Simulation summary

löllingite-type RuAs2, +1.5% uniaxial strain along [010], other dimensions held | DFT-r2SCAN (remark: without LO-TO splitting) | highest optical phonon frequency at Γ 294 cm-1